Computed values

With r2SCAN meta-GGA, we obtain for the (101) face of tetragonal Ti$_{3}$PdNi$_{2}$ in P4/mmm (10.8-Å-thick slab) a surface energy of 2.08 J/m2.

Calculations on a neutral Te-on-Hf antisite (11-fold site) in Hf6PtTe2 in P31m (27-atom cell) with GGA-PBEsol yield a density of states within about 0.4 eV of the Fermi level of 0.644 states/eV per atom.